## RuIrSn6 [C2/m]
r²SCAN results
formation energy per atom: -0.11 eV/atom

## orthorhombic BiSbCl8 [Pnma], (101) surface plane
r2SCAN+rVV10 results
surface energy σ: 0.09 J m⁻²

## tetragonal tantalum osmium silicide (Ta2OsSi) [P42/n]
r²SCAN results
formation energy per atom: -0.53 eV/atom

## trigonal Sb2Se2S [P-3m1]
r2SCAN+rVV10 results
incompressibility: 36 GPa

## monoclinic yttrium copper oxide (YCu2O4) [C2/c]
r2SCAN+U results
calculated density: 6.11 g/cc
energy above the convex hull of competing phases: -43 meV atom⁻¹

## orthorhombic manganese hafnium molybdenum nitride (Mn2Hf3MoN3) [Cmme]
r²SCAN results
net magnetic moment μ: 0.00 μ_B/atom

## Ca2Ni3 [P4332]
r²SCAN results
calculated density: 4.61 g/cc
energy above the convex hull of competing phases: 234 meV atom⁻¹
crystal binding energy relative to isolated atoms: 3.51 eV/atom
N(EF): 0.59 per eV per atom

## Mg2O [P4/nmm]
r²SCAN results
formation energy per atom: -1.85 eV/atom

## tetragonal lanthanum manganese carbide (La3Mn2C3) [I4/mmm]
r²SCAN results
atomic volume: 19.6 Å³ per atom

## tetragonal ZrSeF2 [I4/mmm]
r2SCAN+rVV10 results
calculated electronic band gap: 2.07 eV

## cubic calcium copper osmium oxide (CaCu3Os4O12) [Im-3]
r2SCAN+U results
calculated density: 9.36 g/cc
energy above the convex hull of competing phases: 58 meV atom⁻¹
N(EF): 0.34 per eV per atom

## orthorhombic titanium molybdenum cobalt germanide (TiMoCo2Ge2) [Pmn21]
r2SCAN+rVV10 results
incompressibility: 192 GPa

## trigonal gallium ruthenium oxide (Ga2RuO6) [P-31m]
r²SCAN results
atomic volume: 9.9 Å³ per atom

## rhombohedral tungsten nickel phosphide (WNi3P5) [R3m]
r2SCAN+rVV10 results
net magnetic moment μ: 0.00 μ_B/atom

## trigonal manganese aluminum silicide (MnAl9Si2) [P-3m1]
r²SCAN results
atomic volume: 15.2 Å³ per atom

## triclinic GeReSi17N30H11 [P1]
r²SCAN results
net magnetic moment μ: 0.00 μ_B/atom

## monoclinic CoBiSrSbO6 [P21]
r2SCAN+U results
largest atom-resolved magnetic moment: 2.61 μB
saturation magnetic polarisation Js: 0.00 T
energy advantage of parallel spin alignment over the best alternative arrangement: -8 meV per magnetic atom

## tetragonal copper cadmium oxide (CuCdO2) [I41/amd]
r2SCAN+U results
largest atom-resolved magnetic moment: 0.65 μB
saturation magnetic polarisation Js: 0.00 T
energy advantage of parallel spin alignment over the best alternative arrangement: -20.3 meV per magnetic atom

## monoclinic Ge3As2Se3 [P21]
r2SCAN+rVV10 results
formation energy per atom: -0.20 eV/atom

## HfW2O6 [Pnnm]
r²SCAN results
atomic volume: 11.3 Å³ per atom

## cubic PZO
GW (G0W0 from HSE06) results
calculated electronic band gap: 3.97 eV

## orthorhombic MnGeO4 [Pmma], start: r²SCAN
spin-polarised G0W0 from r2SCAN (with r2SCAN+U's spin-orbit coupling added) results
QP gap Eg (G0W0/r2SCAN, with spin-orbit interaction): 1.68 eV
CBM spin splitting (G0W0+SOC, r²SCAN starting point): 0.40 eV
onset of unoccupied d states measured from the conduction band bottom (G0W0+SOC, r2SCAN starting point): 0.00 eV

## Cr2RuSb6 [I4/mcm]
r2SCAN+rVV10 results
atomic volume: 21.3 Å³ per atom

## orthorhombic chromium hafnium oxide (CrHfO5) [C2221]
r2SCAN+rVV10 results
formation energy per atom: -2.61 eV/atom